Simulation summary

Task: estimate the optB88-vdW result for Mg8N4HF3 (space group R-3m) (remark: doubtful: it includes the strain energy of another functional's geometry).
Answer: energy of mixing from Mg2NF and Mg2NH in the Fd-3m structure 2.234 meV/atom